Computed values

DFT-PBEsol predicts that trigonal NbWC in P3m1 (under uniaxial strain of +1% in the [11-20] direction) has a calculated energy band gap of 0.00 eV. DFT-r2SCAN gives B4 magnesia (+2.25% (0001) biaxial strain) a calculated energy band gap of 3.77 eV. As measured, unstrained MgO (rock-salt, Fm-3m) has a band gap of 7.8 eV (approximate). PBE0@PBE predicts that hexagonal zirconium monocarbide (ZrC) in P63mc (initially P63mc, polymorph 1) has a calculated energy band gap of 1.80 eV. PBE+U gives trigonal CdCu3O4 in P3m1 a calculated energy band gap of 0.00 eV.